Simulation summary

When a Ga atom (with a share of the trapped electrons; neighbours O at 1.94, 1.97 and 1.98 Å; nearest metal Zn at 2.55 Å; 1.5 Å from the defect) at an O vacancy (charge 0; the missing O was bonded to 1 Ga and 2 Zn; nearest metals Ga at 1.5 Å, Zn at 1.7 Å, Zn at 2.8 Å, In at 3.1 Å and Ga at 3.6 Å) in a-InGaZnO4 at a low density of 4.75 g/cm³ is calculated with HSE06 ΔSCF on r2SCAN geometries (remark: not checked against measurements; a learned potential made the glass), the Ga 2p core-level shift (CLS) from the mean Ga binding energy in the pristine film is -0.14 eV.